InGaZnO4 (amorphous, low density, 5.24 g/cm³), In atom (with a share of the trapped electrons; neighbours O at 2.07, 2.13 and 2.21 Å; nearest metal In at 2.84 Å; 1.78 Å from the defect) at an O vacancy holding one H (charge -1; as H on metal; the missing O was bonded to 2 In and 1 Zn; nearest metals In at 1.6 Å, In at 1.8 Å, Zn at 2.2 Å, Zn at 2.6 Å and In at 3.4 Å) by HSE06 ΔSCF on r2SCAN geometries (remark: not checked against measurements; a learned potential made the glass; metals trap two of the electrons, and in HSE06 such forms are almost never as stable as charge +1; without the cell's charged background, about 0.2 eV higher per unit of positive charge) => indium 3d core-level binding energy minus its mean value in the film without defects -0.17 eV